We ran EAM (force field) on Au4 Cu5 Ni1 (space group P4/mmm) and found that its volume is 13.9 Å³/atom.
When In substituting for Ge (next to 1 Ga and 2 Ge) in Ca3Ga2Ge4 (space group C2/m) (1 in 12) is calculated with optB88-vdW, the density of states within about 0.4 eV of the Fermi level is 0.245 states/eV per atom.
We ran r2SCAN meta-GGA on a Sb substitutional on Ge in Ge1 La2 Rh3 (space group P6<sub>3</sub>/mmc) (sublattice concentration 1/6) and found that its lattice constant a is 5.689 Å, its lattice constant c is 8.235 Å, its mean distance from the doped site to its 6 nearest neighbours is 2.737 Å and its change in volume per atom is 1.155 %.
When a neutral vacant Mo site in Al1 Mo1 V6 (space group Pm-3) (32-atom host supercell) is calculated with r2SCAN meta-GGA, the mean outward shift of the defect site's first shell of neighbours is -0.013 Å and the largest shift of a host atom is 0.038 Å.
We ran HSE06 hybrid DFT on a neutral vacant Ni site (11-fold site) in Ni5 Ta2 (space group C2/c) (Ni-rich environment, 28 atoms per supercell) (remark: doubtful: it includes the strain energy of another functional's geometry) and found that its formation energy is 1.65 eV.
When a (100)-cut slab of Au2 Pd1 Sn6 (film thickness ~10 Å, plane indexed on the ordered lattice) is calculated with HSE06 hybrid DFT, the work function is 4.43 eV.
When a Te substitutional on Bi in half-Heusler ScNiBi (sublattice concentration 1/8) is calculated with HSE06 hybrid DFT, the calculated widest gap near the Fermi level is 0.251 eV and the calculated gap between filled and empty levels is 0.000 eV.
When the Ga1 Ni2 Ta1 (110) surface (space group Fm-3m) (10.4 Å thick film) is calculated with DFT (PBEsol), the surface energy is 2.19 J/m2.
We ran r2SCAN meta-GGA on Ag8 Al3 (space group C2/m) and found that its formation energy is -0.04 eV/atom.
We ran optPBE-vdW on a sheet of 1T'-WTe2 (space group P21/m) (4 layers) and found that its density of states within about 0.2 eV of the Fermi level is 0.190 states/eV per atom.
When Cu1 Sc3 Si2 Zn3 (space group P31m) is calculated with DFT (PBEsol), the density of states within about 0.4 eV of the Fermi level is 0.316 states/eV per atom.
When F1 Nb1 O3 Rb2 (space group I4mm) is calculated with r²SCAN+D3(BJ), the hole mass (harmonic mean over directions) is 1.654 m_e.
We ran DFT-LDA on a neutral vacant Te site (site 1 of 3) in Cd1 Pb5 Se3 Te3 (space group P3m1) (36-atom host supercell) and found that its calculated gap between filled and empty levels is 0.141 eV.
We ran HSE12 on the Al1 In2 Sr2 (100) surface (space group C2/m) (10.4 Å thick film) (remark: doubtful: it includes the strain energy of another functional's geometry) and found that its surface energy is 0.90 J/m2.
We ran LAK on the S2 Se1 Sn6 Te3 (010) surface (space group C2/m) (12.9 Å thick film) and found that its electron affinity is 3.59 eV.
When PdSeO<sub>3</sub> (palladium selenite) (space group P2<sub>1</sub>/m) is calculated with rev-vdW-DF2, the formation energy is -0.72 eV/atom.